DD-PBE0 on HSE06 geometries gives a Li–C defect pair (Li_i–C_O) in alpha-quartz silica (charge 0, spin 1/2, about C1 symmetry, nucleus: Si with 3 O at 1.60 to 1.66 Å and 1 C at 1.86 Å, part of the defect, 1.86 Å from the atom with the most spin) a spin density integrated over the atom's Voronoi cell of 0.013 electrons. r2SCAN on HSE06 geometries gives a S–S defect pair (S_C–S_C) in cubic diamond (carbon) (charge +1, spin 1/2, about C2h symmetry, nucleus: C with 3 C at 1.51 to 1.55 Å and 1 S at 1.73 Å, 1.73 Å from the atom with the most spin, mean of 4 alike) a spin density integrated over the atom's Voronoi cell of 0.090 electrons. PBEsol on HSE06 geometries predicts that an Y–Cl defect pair (Y_Zr–Cl_O) in monoclinic zirconia (P21/c) (charge +1, spin 1/2, on the O site with 3 Zr at a mean 2.09 Å, about C1 symmetry, nucleus: Y with 6 O at 2.17 to 2.36 Å and 1 Cl at 2.74 Å, part of the defect, 3.76 Å from the atom with the most spin) (remark: this charge is never the stable one) has a spin density integrated over the atom's Voronoi cell of -0.001 electrons. DFT-HSE06 gives a Ti–N defect pair (Ti_Hf–N_O) in hafnium oxide (Pca21) (charge 0, spin 1/2, on the O site with 3 Hf at a mean 2.10 Å, about C1 symmetry, nucleus: Hf with 6 O at 2.02 to 2.26 Å and 1 N at 2.26 Å, 2.26 Å from the atom with the most spin) (remark: this charge is never the stable one; the electron may be partly the host's own) a spin density integrated over the atom's Voronoi cell of -0.005 electrons and a d-projected spin magnetization within the atom's PAW sphere of -0.007 electrons. DD-PBE0 on HSE06 geometries predicts that O on N's site next to Ti on Al's site in wurtzite AlN (P63mc) (charge 0, spin 1, about Cs symmetry, nucleus: Ti with 3 N at 2.06 to 2.14 Å and 1 O at 2.16 Å, part of the defect and with the most spin) has a spin density integrated over the atom's Voronoi cell of 1.628 electrons. DD-PBE0 on HSE06 geometries predicts that a W interstitial (W_i) in zinc-blende SiGe (F-43m) (an ordered alloy, charge +1, spin 1/2, about C3v symmetry, nucleus: Si with 4 Ge at 2.39 to 2.41 Å, 4.6 Å from the atom with the most spin, mean of 6 alike) (remark: sensitive to the k-mesh) has a spin density integrated over the atom's Voronoi cell of 0.003 electrons. PBEsol on HSE06 geometries predicts that vanadium (V, which isn't a vacancy) on Si's site in Si2N2O (Cmc21) (charge -1, spin 1, about C1 symmetry, nucleus: Si with 1 O at 1.63 Å and 3 N at 1.68 to 1.74 Å, 3.06 Å from the atom with the most spin) has a spin density integrated over the atom's Voronoi cell of 0.009 electrons. r2SCAN on HSE06 geometries predicts that a substitutional Cu impurity at the Y site (Cu_Y) in bixbyite yttrium oxide (charge 0, spin 1, on the Y site with 6 O at a mean 2.28 Å, about S6 symmetry, nucleus: Y with 6 O at 2.24 to 2.33 Å, 3.97 Å from the atom with the most spin, mean of 6 alike) has a spin density integrated over the atom's Voronoi cell of 0.003 electrons. DFT-HSE06 predicts that an Y–Al defect pair (Y_Hf–Al_Zr) in HZO (Pc) (polar orthorhombic phase, Hf and Zr in alternate (001) planes, charge -1, spin 1/2, about C1 symmetry, nucleus: Y with 7 O at 2.14 to 2.43 Å, part of the defect, 2.43 Å from the atom with the most spin) (remark: this charge is never the stable one) has a spin density integrated over the atom's Voronoi cell of -0.003 electrons, a l = 1 component of the spin population in the atom's PAW sphere of -0.001 electrons and a d-projected spin magnetization within the atom's PAW sphere of -0.004 electrons. DD-PBE0 on HSE06 geometries predicts that a substitutional Na impurity at the In site (Na_In) in indium phosphide (charge -1, spin 1/2, about C3v symmetry, nucleus: P with 3 In at 2.55 to 2.56 Å and 1 Na at 2.79 Å, with the most spin) has a spin density integrated over the atom's Voronoi cell of 0.570 electrons. DFT-HSE06 gives a substitutional Ru impurity at the Si site (Ru_Si) in 4H-silicon carbide (4H polytype, charge +1, spin 1/2, on the hexagonal site of Si, about C1 symmetry, nucleus: Si with 4 C at 1.88 to 1.91 Å, 3.11 Å from the atom with the most spin) (remark: sensitive to the k-mesh) a spin density integrated over the atom's Voronoi cell of 0.018 electrons, a s-orbital spin population in the atom's PAW sphere of 0.003 electrons, a l = 1 component of the spin population in the atom's PAW sphere of 0.012 electrons and a d-projected spin magnetization within the atom's PAW sphere of 0.001 electrons. DFT-HSE06 gives a Sb–Al defect pair (Sb_Sn–Al_Sn) in rutile tin dioxide (P42/mnm) (charge +1, spin 1/2, about C1 symmetry, nucleus: Sn with 6 O at 2.06 to 2.11 Å, 3.67 Å from the atom with the most spin) a spin density integrated over the atom's Voronoi cell of -0.001 electrons. DFT-HSE06 predicts that a vacancy–N defect pair (V_Ga–N_P) in gallium phosphide (charge -2, spin 1/2, about C1 symmetry, nucleus: P with 4 Ga at 2.36 to 2.41 Å, 3.96 Å from the atom with the most spin) has a spin density integrated over the atom's Voronoi cell of 0.039 electrons, a s-orbital spin population in the atom's PAW sphere of 0.002 electrons and a l = 1 component of the spin population in the atom's PAW sphere of 0.024 electrons. PBEsol on HSE06 geometries predicts that F on O's site next to a vacancy of Ge in α-quartz GeO2 (P3121) (charge 0, spin 1/2, about C1 symmetry, nucleus: F with 1 Ge at 1.71 Å, part of the defect, 2.91 Å from the atom with the most spin) has a spin density integrated over the atom's Voronoi cell of 0.000 electrons. DFT-HSE06 predicts that a Sn–Pt defect pair (Sn_Si–Pt_Si) in silicon (charge +1, spin 1/2, about Cs symmetry, nucleus: Si with 4 Si at 2.35 to 2.36 Å, 3.77 Å from the atom with the most spin) has a spin density integrated over the atom's Voronoi cell of 0.019 electrons, a s-orbital spin population in the atom's PAW sphere of 0.001 electrons, a l = 1 component of the spin population in the atom's PAW sphere of 0.008 electrons and a d-projected spin magnetization within the atom's PAW sphere of 0.001 electrons. PBEsol on HSE06 geometries gives a Li–Fe defect pair (Li_i–Fe_Ga) in gallium nitride (charge 0, spin 2, about Cs symmetry, nucleus: Fe with 4 N at 1.97 to 2.15 Å and 1 Li at 2.33 Å, part of the defect and with the most spin) a spin density integrated over the atom's Voronoi cell of 3.388 electrons.